HfTiNb2Ge8 (space group C222, No. 21) by DFT (PBE) → formation enthalpy -0.38 eV/atom
IrSi2 (space group Fm-3m, No. 225) by DFT (PBEsol) → formation enthalpy -0.56 eV/atom